Calculated properties

Within MS2, CdBe2SeS2 in Cc (remark: doubtful: it includes the strain energy of another functional's geometry) is found to have a heat of formation of -0.88 eV atom⁻¹.

Within r2SCAN+D3(BJ), bromine substituting for selenium (BrSe) (site 7 of 10) in Pt$_3$SnZrSe$_{10}$ in P3m1 (1 in every 30 substituted) is found to have a substitution energy E$_{sub}$ of 0.47 eV.